Computed values

We ran r2SCAN+U on Na2TiCl4 (Pbam) and found that its average spin moment m_s per Ti site including the moments it induces is 2 μB.

When NaTl2SbCl6 (P21/c) is calculated with r2SCAN + spin-orbit coupling, the r2SCAN gap with SOC is 3.26 eV.

We ran r2SCAN meta-GGA on Na2Si3O7 (P21/c) and found that its ΔH_f is -2.8 eV atom⁻¹.

We ran r2SCAN meta-GGA on Mg4Ag5Sn (P4/mmm) and found that its ΔH_f is -0.1 eV atom⁻¹.